Task: estimate the r2SCAN+rVV10 result for the (01-13) surface of Sr2CaF6 (P-3m1).
Answer: surface energy 0.66 J/m²

Q: What does DFT-HSE06 give for HgCd2Te2Se (Cmc21)?
A: The calculated least direct gap is 1.01 eV.

Q: What does DFT-PBEsol give for Zr4O3 (R-3m)?
A: The volume is 15.3 Å³ per atom.

Task: estimate the r2SCAN+rVV10 result for Sn5In2Ni9Rb2 (P-3m1).
Answer: formation energy -0.17 eV per atom

Task: estimate the DFT-HSE06 result for ZrIrAl (Pnma).
Answer: formation energy -1.09 eV per atom

Q: What does the study of a defect (r2SCAN, against HSE06's band edges) give for As substituting for Se (As_Se) in BeMgSe2 (I-42d)?
A: The defect's formation energy in mid-gap, under the growth that favours it is 0.91 eV.

Q: What does r2SCAN+rVV10 give for Mg3AsN (P63/mmc)?
A: The magnetic moment is 0.00 μB per atom.

Q: What does DFT-r2SCAN give for Mn2CoAs3 (R-3m)?
A: The shear modulus is 49 GPa and the Young's modulus is 127 GPa.

Q: What does RPBE give for TiBaN2 (Pbca)?
A: The adsorption energy of H by RPBE is -0.70 eV.

Task: estimate the r2SCAN+rVV10 result for Ta7NaGe7Sb7 (P4/nmm).
Answer: magnetic moment 0.00 μB per atom

Q: What does DFT-r2SCAN give for Hf4CaO9 (I-4)?
A: The density is 9.04 g/cm³, the energy above competing phases is 62 meV/atom and the cohesive energy is 7.51 eV/atom.

Task: estimate the r2SCAN, with faces that a learned potential relaxed and DFT didn't result for Nb31Se4S4 (C2/m).
Answer: formation energy of a 5 nm particle, from slabs that a learned potential relaxed and DFT didn't -0.211 eV per atom